Task: estimate the rev-vdW-DF2 result for WMo3O12 in Pm, No. 6.
Answer: calculated E_gap 1.34 eV

Q: What does PBE give for A15 Ti3Sb (uniaxial strain ∥ [110]: -3%, transverse dimensions constant)?
A: The ⟨dNN⟩ is 2.649 Å, the distance from titanium to the closest atom in its first coordination shell is 2.559 Å and the distance from Ti to its farthest first-shell neighbor is 3.211 Å.

Q: What does LDA give for SnGe3 in P3m1, No. 156 (under biaxial strain of +1.5% in the (11-20) plane)?
A: The calculated E_gap is 0.00 eV.

Q: What does PBEsol give for an isolated sheet of VSSe (in the unit cell of MoSSe) (remark: doubtful)?
A: The vacuum work function is 5.79 eV.

Q: What does bond-order (force field) give for Cd3Se2Te in Cmc2_1, No. 36 (uniaxial strain ∥ [100]: -3.6%, transverse dimensions constant) (remark: without LO-TO splitting)?
A: The maximum zone-center phonon frequency (no LO-TO splitting) is 236 cm-1.

Task: estimate the r2SCAN+rVV10 result for Cu4Zn4AsP3 in P-43m, No. 215 (under biaxial strain of +1.5% in the (001) plane) (remark: doubtful).
Answer: total energy per atom referenced to zero strain 1.918 meV atom⁻¹

Task: estimate the AM05 result for ZrMnGa2 in Cmmm, No. 65.
Answer: net spin moment 0.64 μB per atom

Task: estimate the PBEsol result for Ge3HfO8 in Immm, No. 71.
Answer: mean atomic volume 10.2 Å^3/atom

Task: estimate the r2SCAN result for MgZnO2 in Pmn2_1, No. 31 (under biaxial strain of +1.6% in the (001) plane).
Answer: calculated E_gap 2.29 eV
In experiments on Mg0.5Zn0.5O (alloy), the band gap is 4.5 eV (film).

Q: What does SevenNet-0 (machine-learned potential) give for Si4C3Ge in Amm2, No. 38 (+1.6% [010] uniaxial strain)?
A: The total energy per atom referenced to zero strain is 1.742 meV atom⁻¹ and the σ_uniaxial (tensile > 0) is 2.717 GPa.

Q: What does PET-MAD-S 1.6 (machine-learned potential) give for SnGeSi6 in R3m, No. 160 (under an applied pressure of 1 GPa)?
A: The lowest optical phonon frequency at Γ (imaginary shown as negative) is 98.49 cm-1.

Q: What does PBE give for Hf2W2C3 in R-3m, No. 166?
A: The a is 3.166 Å, the unit cell dimension c is 30.94 Å, the crystal density is 14.11 g/cm^3, the ⟨dNN⟩ is 2.197 Å, the distance from tungsten to the closest atom in its first coordination shell is 2.166 Å and the distance from W to its farthest first-shell neighbor is 2.260 Å.

Q: What does PET-OMat-S (machine-learned potential) give for TaSiC2 in P-4m2, No. 115?
A: The C44 is 48.67 GPa.

Q: What does PET-OMAD-S+D3(BJ) (machine-learned potential) give for AgInPCl in P3m1 (+1.5% biaxial strain in the (10-10) plane)?
A: The mean atomic volume is 25.2 Å^3/atom.

Task: estimate the vdW-DF-cx result for MnHfO2Br2 in Cmm2.
Answer: net spin moment 0.00 μB per atom

Q: What does r2SCAN give for RuCoIr2Si8 in P2/m, No. 10?
A: The electronic DOS in a window of about ±0.4 eV centered on the Fermi energy is 0.388 states/eV per atom.

Q: What does optB88-vdW give for PbZnSe2 in P3m1, No. 156?
A: The calculated lowest direct bandgap is 1.210 eV.

Q: What does r2SCAN give for NaFeO2 in R-3m, No. 166 (uniaxial strain ∥ [0001]: +1.6%, transverse dimensions constant)?
A: The maximum site-projected spin moment is 3.856 μB.
Experiment gives unstrained NaFeO2 (β, Pna21) an ordered moment of 4.2 μB (for Fe, 290 K).

Q: What does GW (G0W0 from PBE) give for rock-salt CsF in Fm-3m?
A: The calculated lowest direct bandgap is 8.543 eV.

Q: What does CHGNet 0.3.0 (machine-learned potential) give for Si3Ge5 in P-43m (+1% biaxial strain in the (001) plane) (remark: without LO-TO splitting)?
A: The maximum zone-center phonon frequency (no LO-TO splitting) is 234 cm-1.

Task: estimate the r2SCAN result for a sheet of P.
Answer: average in-plane Young's modulus Y2D 61.85 N/m and max. Γ phonon freq. (computed cell) 477.8 cm-1

Task: estimate the HSE06@PBE result for GeSiO4 in Cmmm, No. 65 (-0.8% [100] uniaxial strain).
Answer: calculated lowest direct bandgap 5.091 eV

Q: What does PET-OMat-S (machine-learned potential) give for MgCo3O4 in P3m1?
A: The mean atomic volume is 12.3 Å^3/atom.

Q: What does CHGNet 0.3.0 (machine-learned potential) give for La2CoAlO6 in P4/mmm, No. 123?
A: The mean atomic volume is 11.3 Å^3/atom.